Simulation summary

crystal & symmetry & theory & lattice parameter a [angstrom] & c-axis length [angstrom] \\
\hline
HfWCN & #156 & DFT-r2SCAN & 2.987 & 5.787 \\